First-principles data

At the BEEF-vdW on rescaled rev-vdW-DF2 geometries level, atomic fluorine incorporated interstitially just below the Si-terminated (011) facet of PtSi (b < a < c setting, F coverage 1.3 nm⁻², lowest-energy site 2.37–4.73 Å deep) (remark: the same calculation in rev-vdW-DF2 missed its lab check on pure metals) shows a fluorine incorporation energy for μ_F = E(HF) − ½ E(H₂) (gas-phase references, negative if exothermic) of 2.07 eV and an energy difference ΔE with respect to F at the surface adsorption site of 3.88 eV.